According to ωB97M-V/SMD//B3LYP-D4, aqueous-phase scission of the gallium–arsenic bond in GaCl2(H2O)-AsH2 (a molecular model for GaAs) by HBr (via initial addition of the incoming ligand to the metal, 1 M etchant as a preformed complex, 3 added explicit waters) (remark: this method missed its lab check; includes the metal's uptake of water; the metal may hold too few waters) has a Gibbs energy change ΔG for forming the prereaction complex from the separated reactants at 25 °C of 10.0 kJ/mol, a G(TS1) − G(separated reactants) for H transfer at 25 °C of 47.2 kJ/mol, a Gibbs energy of the first intermediate relative to the separated reactants (with the bond whole and no new group other than water on the metal, 25 °C) of 15.5 kJ/mol, a ΔG‡(TS2) with respect to the separated reactants for Ga–Br bond formation at 25 °C of 31.8 kJ/mol, a ΔG(separated reactants → Int2) at 25 °C, with the bond still intact and a new ligand other than water on the metal of 8.3 kJ/mol and a ΔGPC relative to isolated reactants (T = 25 °C) of -20.5 kJ/mol.
At the r2SCAN level, a C_O center in ordered Hf0.5Zr0.5O2 (space group Pc, monoclinic) (polar orthorhombic phase, Hf and Zr in alternate (001) planes, charge +2, at a 4-fold site of O, C1 symmetry, local vibrational mode: the highest of 2, mainly a stretch of O-C) (remark: its lab check passed, but had no case like this) shows a harmonic isotope shift ν(¹³C) − ν(¹²C) for substitution of the defect C atom of -18.4 cm^-1 and a harmonic wavenumber shift Δν for ¹⁸O-for-¹⁶O substitution at one oxygen atom 1.47 Å from the defect's carbon of -16.4 cm^-1.
According to r²SCAN-D4//ωB97X-D3(BJ), the gas-phase dissociative ionization e⁻ + ZnEt(vinyl) → Zn(vinyl) + C2H5⁺ + 2 e⁻ (remark: not checked against measurements) has a thermochemical threshold Eth(0 K) of 10.95 eV.
At the r²SCAN ΔSCF level, an O atom (neighbours Zn at 1.92 Å (which has 3 O), Zn at 1.95 Å (4 O), Zn at 2.01 Å (4 O), Zn at 2.20 Å (4 O)) in amorphous Ga-Zn oxide (Ga:Zn = 1:5) (defect-free, quenched sample 2) (remark: not checked against measurements; a learned potential made the glass) shows an O 1s core-level binding energy shift relative to the O average in the defect-free film of 0.30 eV.
At the r2SCAN level, the F_O–H_i center in monoclinic HfO2 (oxygen site having 3 hafnium neighbours, mean distance 2.08 Å, excess of spin-up over spin-down worth 1 μB at charge -1 and 0 μB at charge -2, charge -2 relaxed to a metastable form) (remark: one charge is never the lowest (negative U); one charge would lose its carrier to a band; the host also self-traps holes; such values missed their lab check) shows a luminescence band width at 0 K for capture of a hole by the defect with charge -2 of 0.46 eV.
At the r²SCAN+rVV10 level, P21/c Hf0.5Zr0.5O2 with 6.25% of the cations replaced by Gd, charge-balanced by O vacancies at 1.56% site concentration (epitaxially strained to the (001) plane of the polar phase at +3% biaxial strain, in its own lowest-energy orientation, single Hf15Zr15Gd2O63 SQS) (remark: not checked against measurements) shows a ⟨ε^S⟩, static relative permittivity of 18.7, an out-of-plane static dielectric constant at constant strain, long and twofold axes lying in the film plane of 20.4, a mean electronic dielectric constant of 4.64, a smallest principal value of εr^S (static) of 16.3, an ε2^S (static, ε1^S ≤ ε2^S ≤ ε3^S, principal values) of 19.5 and a highest principal component of the static clamped-strain permittivity of 20.4.
According to RPBE//r²SCAN+rVV10, the etch reaction LiF(s) + H(Me2amd)(g) → Li(Me2amd)(g) + HF(g) (Me2amd = N,N'-dimethylacetamidinate) of LiF (bulk) (space group Fm-3m) (remark: only r2SCAN+rVV10 has a lab check's verdict) has a net reaction energy per atom removed of 2.80 eV.
At the r2SCAN level, V_O near the a-SiO2/a-InGaZnO4 interface (a-SiO2 side, 3.2 Å from interface 1, site with 2 Si nearest neighbors) (remark: one site in one model; shallow levels aren't counted; includes a wider rearrangement of the stack) shows a stable charge state across the a-InGaZnO4 band gap of 2 e.
At the HSE06 on r²SCAN geometries level, SiGe (F-43m) with Bi replacing 1.56% of the Ge atoms (3.7×10²⁰ cm⁻³) (ordered-alloy model without spin-orbit coupling, periodic arrangement of neutral dopant atoms, undoped bulk r2SCAN cell dimensions) (remark: not checked against measurements) shows a change in VBM energy due to doping, with the host atom cores as reference of -0.015 eV, a remaining spectral weight at the top of the valence band of 100 %, a Bi-projected weight of the valence-band edge of 1.1 %, a host-core-aligned shift of the conduction band minimum (CBM) with doping of -0.056 eV, a remaining spectral weight at the bottom of the conduction band of 95 % and a Bi contribution to the conduction band minimum of 3.6 %.
According to optB88-vdW//rev-vdW-DF2, the reaction Rh(hfac)* + O* → Rh(CF3C(O)CC(CF3)O)* + OH* on Rh(211) (hfac: hexafluoroacetylacetonate) (remark: the same calculation in rev-vdW-DF2 missed its lab check) has a ΔE‡ from the separately adsorbed reactants of 2.04 eV.
At the LAK on r²SCAN geometries level, an H atom (neighbours Zn at 1.75 Å (which has 3 O), In at 1.92 Å (5 O); nearest O at 2.75 and 2.77 Å) at an O vacancy holding one H (charge +1; as H on metal; the missing O was bonded to 3 In and 1 Zn; nearest metals Zn at 2.0 Å, In at 2.0 Å, In at 2.7 Å, In at 3.1 Å and Ga at 3.3 Å) in amorphous InGaZnO4 (cooled at 3 K/ps) (remark: such values missed their lab check, which had only other elements; a learned potential made the glass) shows a C_Q(²H) of 0.060 MHz and an electric field gradient asymmetry parameter of 0.07.
According to rev-vdW-DF2, the band of the rock of NH2 bonded to Si (2 modes per cell) at the reacting site after the step N-H* + HfCl4 → N-HfCl3* + HCl on Si(100)-(2×1), with one NH2 and one H on each dimer, and every NH2 on the same side of the row (1.2 nm² cell) (remark: not checked against measurements; the product may have lower forms) has an IR intensity per cell with the field normal to the surface of 0.9 km/mol.
According to r²SCAN with HSE06 band edges, O on N's site in GaAl7N8 (space group Cm) (an ordered alloy, on the 4b site with 3 Al + 1 Ga neighbours at a mean 1.90 Å, in the growth that favours it most, with chemical potentials relative to the elements of -4.21 eV for O and -1.3 eV for N) (remark: a lower state may be missing; not checked against measurements) has a formation energy at the VBM for charge state +1 of -2.00 eV, a formation energy at the VBM for charge state -1 of 7.18 eV and an E_form (EF at midgap) of 0.61 eV.
According to LDA, B-doped wurtzite GaN with B on 16.7% of cation sites ((0001) film, -1% biaxial strain, one Ga40B8N48 SQS) (remark: not checked against measurements; functionals disagree widely) has a kt2 (electromechanical coupling) of 0.3 %.
According to LAK on r²SCAN geometries, a Ga atom (bonded to 4 O at 1.82 to 1.91 Å) in amorphous multicomponent oxide with In, Ga and Zn cations in a mole ratio of 1:1:2 (defect-free, melt-quenched sample 4) (remark: such values missed their lab check; a learned potential made the glass) has a C_Q(⁷¹Ga) of 19.0 MHz.
According to B2GP-PLYP-D3(BJ)//ωB97X-D3(BJ), the gas-phase dissociative ionization e⁻ + Mo(allyl)(CO) → Mo(allyl) + CO⁺ + 2 e⁻ (remark: not checked against measurements; a ground state's spin is unsure; spin-contaminated) has a thermochemical threshold Eth(0 K) of 15.81 eV.
At the PBEsol + Boltzmann transport level, fluorite PtAl2(110) with a flat, clean surface ((1×1) surface cell) (remark: the same calculation in r2SCAN missed its lab check on pure metals) shows a diffusivity of surface scattering, 1 - p (0 if perfectly specular) of 0.352, a one surface's contribution to (ρ − ρ0)d in a thick film, averaged over all current directions of 5.10 μΩ cm nm, a thickness-normalized surface resistivity contribution, Δρ·t per surface, thick film, [1-10] current direction of 4.01 μΩ cm nm, a thickness-normalized surface resistivity contribution, Δρ·t per surface, thick film, [001] current direction of 6.19 μΩ cm nm, a pre-relaxation diffuseness 1 - p of electron scattering (0 if perfectly specular) of 0.271 and a (ρ − ρ_bulk)·d per surface of a thick film in the fully diffuse limit of 14.49 μΩ cm nm.
At the scalar-relativistic MP2 level, a single gas-phase pair of neutral Tc atoms (lowest-energy state found, with respect to the isolated atoms) (remark: not checked against measurements; less sure, as one determinant describes the pair poorly; far from CCSD(T), as second order isn't enough) shows a two-body interaction energy at 1.5 Å separation of 3.363 eV.
According to CCSD(T)//ωB97X-D3(BJ), gas-phase negative ion formation via e⁻ + WCl3(NH2) → WCl2(NH2) + Cl⁻ (remark: not checked against measurements) has a thermochemical threshold Eth(0 K) of 0.16 eV.
At the r2SCAN level, wurtzite GaN alloyed with Ca and Ti at 16.7% and 16.7% of the cation sites, respectively (no applied stress, one SQS realization with cell contents Ga32Ca8Ti8N48) (remark: not checked against measurements) shows an open-circuit LA velocity along c, vL^D of 7.05 km/s.
According to ωB97X-D3(BJ), gaseous ReOCl⁻ (doublet, anion of: chlorooxorhenium) has a mode 1 harmonic frequency (4 modes sorted low to high) of 16 cm^-1, a mode 2 harmonic frequency (4 modes sorted low to high) of 25 cm^-1, a mode 3 harmonic frequency (4 modes sorted low to high) of 325 cm^-1 and a mode 4 harmonic frequency (4 modes sorted low to high) of 1026 cm^-1.
At the scalar-relativistic r²SCAN level, a pair of neutral Cl and Ca atoms in vacuum (lowest-energy electronic state found) shows a highest occupied molecular orbital energy at a separation of 1.6 Å of -3.03 eV, a highest occupied molecular orbital energy at a separation of 1.8 Å of -3.19 eV and a highest occupied molecular orbital energy at a separation of 2 Å of -3.41 eV.
At the r²SCAN+rVV10 level, a surface Ru atom (bonded to 6 Al and 4 Ru, and to O and Ru of the adsorbate; 0.1 Å below the adsorbate-free surface's top heavy atom; one of 2 alike) beside reacted RuO4 (split into O2Ru (on Al and Ru) and 2 × O (on Al and Ru)) on bare RuAl(110) (coverage 1.00 per nm²) (remark: other products may be lower) shows a shortest Ru–Al bond length of 2.45 Å, a maximum Ru–Al bond length of 2.72 Å, a smallest bond length d(Ru–Ru) of 2.88 Å, an upper end of the Ru–Ru bond-length range of 3.04 Å, a Ru(surface)-O(adsorbate) bond distance of 2.27 Å and a distance from Ru to the bonded Ru atom of the adsorbate of 2.41 Å.
At the ωB97M-V//ωB97X-D3(BJ) level, the gas-phase dissociative ionization e⁻ + Al(nPr)Cl → Al(nPr) + Cl⁺ + 2 e⁻ (remark: not checked against measurements) shows a thermochemical threshold Eth(0 K) of 16.59 eV.
According to r²SCAN+rVV10, a 4-atom Pt cluster on TiN(111), with a full layer of NH in the places of the next N (remark: an idealized termination; this method missed its lab check; reactions weren't searched for, so a lower one may exist) has a ΔE (surface-bond-breaking vs lowest-energy intact configuration) of -1.04 eV.
According to B2GP-PLYP-D3(BJ)//ωB97X-D3(BJ), gaseous PtCp(OH) (name: (cyclopentadienyl)(hydroxo)platinum) (remark: not checked against measurements) has a vertical ionisation energy (VIE) of 8.15 eV, an IP_ad of 7.38 eV, an EA (vertical) of 0.85 eV, an adiabatic EA with rearrangement of the anion of 1.47 eV and a vertical detachment energy of the rearranged anion of 2.28 eV.
According to RPBE, S substituting for Co at the Σ5 (310)[001] symmetric tilt grain boundary in fluorite CoSi2 (one solute atom per 0.89 nm²) (remark: not checked against measurements; a lower, rearranged form isn't counted) has an E_seg at the most stable segregation site, relative to a substitutional site in bulk CoSi2 (negative if bound) of -0.43 eV.
At the r2SCAN level, an O atom (bonded to 2 In, 1 Ga and 1 Zn; 2.62 Å from the defect) at interstitial H (charge -1; as a hydroxyl; nearest metals Zn at 2.4 Å, Zn at 2.7 Å, In at 2.7 Å, In at 2.7 Å and In at 2.8 Å) in amorphous multicomponent oxide with In, Ga and Zn cations in a mole ratio of 1:3:6 (remark: such values missed their lab check; a learned potential made the glass; metals trap two of the electrons, and in HSE06 such forms are almost never as stable as charge +1; includes a lasting rearrangement of the glass) shows an oxygen-17 quadrupolar coupling C_Q of 1.49 MHz and an electric field gradient asymmetry parameter of 0.83.
According to r²SCAN+rVV10, a C atom (in C2H8NSi; bonded to 3 H and N; one of 2 alike) of reacted SiH3(NMe2) (split into C2H8NSi (on Mo and O) and H (on Mo)) on O-covered Mo(110) (0.50 ML, threefold sites, 2×1) (adsorbed at a surface density of 0.89 × 10¹⁴ per cm²) (remark: other products may be lower) has a shortest C–H bond length of 1.09 Å, a maximum C–H bond length of 1.10 Å, a length of the C–N bond of 1.48 Å and a height along the surface normal, measured from the adsorbate-free slab's topmost heavy atom of 2.1 Å.
According to DD-r²SCAN + one-dimensional multiphonon theory with HSE06 coupling, As on O's site in β-Ga2O3 (space group C2/m) (on the O site with 3 Ga neighbours at a mean 1.91 Å, net spin 0 μB at charge +1 and 1 μB at charge 0, in a metastable form at charge +1) (remark: a lower electronic state was found; one charge is never the lowest (negative U); one vibration describes it poorly; from an extrapolated curve; other routes probably dominate; such values missed their lab check badly, and real capture can be far faster) has an electron trapping cross-section at room temperature, direct multiphonon mechanism, trap charge +1 before capture of 6.8e-17 cm².
According to HSE06, an O vacancy plus added NH near the interface between amorphous Al2O3 and the amorphous InGaZnO4 beneath it (2.4 angstroms inside the InGaZnO4 (amorphous) from interface 1) (remark: one site in one model; this method missed its lab check) has a 14N isotropic hyperfine interaction at the main spin-bearing atom, charge state +1 of 34.6 MHz.
At the scalar-relativistic PBE0 level, a pair of neutral Sr and Lu atoms in vacuum (lowest-energy state found, with respect to the isolated atoms) (remark: not checked against measurements) shows a two-body interaction energy at 0.8 Å separation of 557.6 eV, a two-body interaction energy at 0.9 Å separation of 346.7 eV, a two-body interaction energy at 1 Å separation of 220.6 eV, a two-body interaction energy at 1.1 Å separation of 143.6 eV, a two-body interaction energy at 1.2 Å separation of 95.12 eV and a two-body interaction energy at 1.3 Å separation of 64.18 eV.